Calculated properties

The Ni_Cu defect in NpCu2Ge2 (I4/mmm, #139) (1 of 10 replaced) was studied in DFT (PBEsol), where its lattice parameter along the a axis equals 3.997 angstrom, its c lattice constant equals 10.16 angstrom, its mean distance between the dopant and its 4 nearest neighbours equals 2.348 angstrom and its volume change per atom equals -0.516 %. The F_N defect in ZrWN (P4/nmm, #129) (1 of 8 replaced) was studied in DFT (r2SCAN), where its lattice parameter along the a axis equals 3.013 angstrom, its c lattice constant equals 9.678 angstrom, its mean distance between the dopant and its 6 nearest neighbours equals 2.429 angstrom and its volume change per atom equals 1.125 %. Within DFT (r2SCAN), the Ti_Sn defect in L12 Pd3Sn (Pm-3m, #221) (1 of 8 replaced) is found to have a lattice parameter along the a axis of 3.990 angstrom, a mean distance between the dopant and its 12 nearest neighbours of 2.771 angstrom and a volume change per atom of -0.940 %. Hf substituting for Zr in Zr2AgS4 (I41/amd) (1 in 8) was studied in DFT (r2SCAN), where its lattice parameter along the a axis equals 7.564 angstrom, its c lattice constant equals 10.74 angstrom, its mean distance between the dopant and its 6 nearest neighbours equals 2.559 angstrom and its volume change per atom equals -0.256 %. Within DFT (r2SCAN), the Cu_Ir defect in IrPtSn4 (P4/mmm, #123) (1 of 4 replaced) is found to have a lattice parameter along the a axis of 4.534 angstrom, a c lattice constant of 6.443 angstrom, a mean distance between the dopant and its 8 nearest neighbours of 2.784 angstrom and a volume change per atom of 0.449 %. Within DFT (r2SCAN), AuInBi (P6_3mc, #186) is found to have a lattice parameter along the a axis of 4.486 angstrom, a c lattice constant of 9.207 angstrom, a density ρ of 10.78 g/cm³, a mean NN distance of 2.853 angstrom and a separation of the closest pair of atoms of 2.813 angstrom. The Pt_Sn defect in SrSnO3 (Imma, #74) (1 of 6 replaced) was studied in hybrid DFT (HSE06), where its lattice parameter along the a axis equals 5.680 angstrom, its cell parameter along the b axis equals 8.006 angstrom, its c lattice constant equals 5.734 angstrom, its mean distance between the dopant and its 6 nearest neighbours equals 2.021 angstrom and its volume change per atom equals -1.215 %. Within DFT (PBEsol), the P_Sb defect (6-fold site) in InSb-IV (Cmcm, #63) (1 of 12 replaced) is found to have a lattice parameter along the a axis of 5.982 angstrom, a cell parameter along the b axis of 6.121 angstrom, a c lattice constant of 17.54 angstrom and a volume change per atom of -1.780 %.